When Co8 Fe4 Ge1 Si3 (Pm3̄m) is calculated with r²SCAN, the length of lattice vector a is 5.626 Å, the density is 7.944 g cm⁻³ and the mean distance to the closest neighbouring atom is 2.424 Å.
When Al1 Ni3 Pd2 (C2/m) is calculated with PBEsol, the formation enthalpy is -0.23 eV per atom.
We ran LDA on N3 Nb1 Ta1 Ti1 (P3m1) (at p = 3 GPa) and found that its DOS near E_F (about ±0.2 eV) is 0.438 states/eV per atom.
When Ba2La2O5 (P21/c) (-0.75% biaxial strain in the (001) plane) is calculated with PBEsol, the V/N is 17.5 A^3/atom.
When N5 Sc4 Zr1 (I4/m) ((100) plane strained biaxially by +0.5%) is calculated with HSE06, the DOS near E_F (about ±0.2 eV) is 0.124 states/eV per atom, the E_strained − E_unstrained is 0.906 meV/atom and the mean in-plane stress σ_∥ (positive = tensile) is 2.526 GPa.
We ran r²SCAN on TaMnIr2 (Pmmm) (+1.5% biaxial strain in the (001) plane, other dimensions held) (remark: not the ground state) and found that its magnetic moment is 0.11 μB/atom.
We ran PBEsol+DMFT on Al2 Fe9 Ga1 (P3̄m1) and found that its largest persistent d-electron local moment in the paramagnet is 1.731 Bohr magnetons and its highest instantaneous on-site magnetic moment of the d electrons is 2.297 Bohr magnetons.
We ran HSE06 on Bi2 Ge1 La1 (P4/mmm) and found that its V/N is 27.9 A^3/atom.
We ran r²SCAN on Hg4 Mg1 S1 Te4 (Imm2) and found that its formation enthalpy is -0.40 eV per atom.
When Be1 Cd5 S4 Te2 (P3m1) is calculated with HSEsol, the calculated E_gap is 0.54 eV.
When Al1 Fe1 Re1 Ru1 (F4̄3m) is calculated with optPBE-vdW, the lowest zone-center optical phonon frequency (negative if imaginary) is 118.0 cm⁻¹.
We ran r²SCAN on scheelite-type LaAsO₄ and found that its electron band mass is 0.66 mₑ.
When Br6 Li2 Re1 (P3̄1m) is calculated with rVV10 (remark: not the ground state), the G_VRH is 8.79 GPa, the VRH-averaged elastic modulus E is 22.68 GPa, the elastic modulus C11 is 43.88 GPa, the elastic modulus C12 is 13.00 GPa, the elastic modulus C13 is 6.73 GPa and the elastic modulus C33 is 27.52 GPa.
We ran HSE03 on Au2 Ba3 P4 Zn2 (P3̄m1) (at p = 8 GPa) and found that its calculated E_gap is 0.00 eV.
When Cd1 Hf1 Mg2 (P4/mmm) (using the TiCdMg₂ cell parameters) is calculated with PET-MAD-S 1.6 (machine-learned potential), the bulk modulus B_0 is 81 GPa.
When Ag4 Ge1 Pb1 S6 (Cm) (at p = 8 GPa) is calculated with SOGGA, the calculated E_gap is 0.00 eV.
We ran r2SCAN+D3(BJ) on VSSe (Cm) and found that its length of lattice vector a is 12.51 Å, its cell length b is 3.248 Å, its c-axis length is 5.613 Å, its density is 4.754 g cm⁻³, its mean distance to the closest neighbouring atom is 2.395 Å and its cell angle beta (conventional cell) is 96.95 degrees.
When Na2PtC6N6 (P-31m) is calculated with AM05 (remark: doubtful), the hole effective mass m_h* harmonically averaged over directions is 3.594 mₑ.
We ran LDA on Cl6 Cu1 Ni1 (R3̄) and found that its DOS near E_F (about ±0.2 eV) is 1.292 states/eV per atom.
We ran MACE-MPA-0 (machine-learned potential) on Cu2 In1 U2 (P4/mbm) (remark: not the ground state) and found that its formation enthalpy is 0.27 eV per atom.
We ran GW (G0W0@r2SCAN) on I3 In1 K1 (R3) and found that its calculated lowest direct band-gap energy E_dir is 2.511 eV.
We ran r2SCAN+D3(BJ) on Pt2 S3 Se3 Zr1 (P3m1) and found that its V/N is 21.3 A^3/atom.
When Hf2 Hg3 Rh1 (P4mm) is calculated with PBEsol, the formation enthalpy is -0.28 eV per atom.
We ran MVS on Co2 La3 Zn2 (C2/m) and found that its DOS near E_F (about ±0.2 eV) is 0.758 states/eV per atom.